{"compound": "hexagonal Sc₃NiAl₃Sn₂", "space_group": "P6̄2m", "method": "r²SCAN", "mean ε2 over 800–2500 nm (interband only, no Drude term)": 19}
{"compound": "orthorhombic LuRuGe", "space_group": "Pnma", "method": "r²SCAN", "mean ε2 over 800–2500 nm (interband only, no Drude term)": 26}
{"compound": "orthorhombic Nb₁₂Ga₃Ge", "space_group": "Pmmm", "method": "r²SCAN", "mean ε2 over 800–2500 nm (interband only, no Drude term)": 45}
{"compound": "Zr2BeAs", "space_group": "P21/m", "method": "r²SCAN", "mean ε2 over 800–2500 nm (interband only, no Drude term)": 20}
{"compound": "orthorhombic MgAlB₄", "space_group": "Immm", "method": "r²SCAN", "mean ε2 over 800–2500 nm (interband only, no Drude term)": 11}
{"compound": "tetragonal Pd₇ZnSb₂", "space_group": "I4/mmm", "method": "r²SCAN", "mean ε2 over 800–2500 nm (interband only, no Drude term)": 29}
{"compound": "orthorhombic ScTi₄N₆", "space_group": "Cmcm", "method": "r²SCAN", "mean ε2 over 800–2500 nm (interband only, no Drude term)": 9.0}
{"compound": "TiMoPt2", "space_group": "P4/mmm", "method": "r²SCAN", "mean ε2 over 800–2500 nm (interband only, no Drude term)": 38}
{"compound": "B2 PdAl", "space_group": "Pm-3m", "method": "r²SCAN", "mean ε2 over 800–2500 nm (interband only, no Drude term)": 0.48}
{"compound": "monoclinic ScPd₄Sn", "space_group": "C2/m", "method": "r²SCAN", "mean ε2 over 800–2500 nm (interband only, no Drude term)": 36}
{"compound": "monoclinic BaAu₄Ga", "space_group": "C2/m", "method": "r²SCAN", "mean ε2 over 800–2500 nm (interband only, no Drude term)": 45}
{"compound": "monoclinic Sc₂CoGe₃", "space_group": "Cm", "method": "r²SCAN", "mean ε2 over 800–2500 nm (interband only, no Drude term)": 41}
{"compound": "monoclinic Ba₂MgGa₂", "space_group": "C2/m", "method": "r²SCAN", "mean ε2 over 800–2500 nm (interband only, no Drude term)": 25}
{"compound": "tetragonal TiNbMn₂", "space_group": "P4/mmm", "method": "r²SCAN", "mean ε2 over 800–2500 nm (interband only, no Drude term)": 22}
{"compound": "rhombohedral La₆Rh₂IrN", "space_group": "R3", "method": "r²SCAN", "mean ε2 over 800–2500 nm (interband only, no Drude term)": 32}
{"compound": "monoclinic YHfZr₂P₄", "space_group": "P2/m", "method": "r²SCAN", "mean ε2 over 800–2500 nm (interband only, no Drude term)": 14}